Simulation summary

Formula & Method & Remark & Log10 of the forward rate constant in s⁻¹ (200 °C) & Log10 of the forward rate constant in s⁻¹ (300 °C) & Log10 of the forward rate constant in s⁻¹ (400 °C) \\
\hline
the reaction SiClN(CH3)2* → N(CH3)2* + SiCl* on Si-terminated C54-TiSi2(111) & harmonic transition-state theory on r2SCAN+rVV10//rev-vdW-DF2 & the same calculation in rev-vdW-DF2 missed its lab check on barriers & 6.1 & 7.2 & 8.0 \\